## Sn₃PdBa (100) (I4mm, no. 107), film 9.8 angstroms in thickness
vdW-DF-cx results
work function Φ: 3.5 eV

## Cu₃Rh₃S₈ (R3̄m, no. 166), V_S⁰ defect (next to 2 Cu and 2 Rh), pure-element reservoirs, 28-atom supercell
PBEsol results
energy of formation: 1.5 eV

## Zr₆HfSc (Amm2, no. 38), Ti_Hf defect, 1 of 4 replaced
HSE06 results
ΔE_sub: 0.3 eV

## oxide argyrodite Li₆PO₅Br, Liᵢ⁰ defect, 52 atoms per supercell
PBE0-1/3 results
remark: doubtful: the moment doesn't fit the electron count, so bands are partly filled on this k-mesh
calculated max. energy gap near EF: 6.817 eV
calculated energy separation between the highest filled and lowest empty states: 0.000 eV
net magnetic moment of the simulation cell (spin only): 0.750 Bohr magnetons
largest local magnetic moment (spin contribution): 0.007 Bohr magnetons